Computed values

Q: What does DFT-PBE give for a (010)-oriented surface of monoclinic bismuth antimonide (space group No. 11) (6.7 Å film)?
A: The average distance from each atom to its closest neighbor is 2.881 Å, the slab thickness between the outermost nuclei is 4.416 Å and the min. internuclear distance is 2.783 Å.

Q: What does PBE0 give for an In substitutional on Mg (site 2 of 2) in rhombohedral ordered Mg₀.₄Zn₀.₆S (space group No. 160) (1 in 8)?
A: The computed energy separation between the highest filled and lowest empty states is 0.000 eV.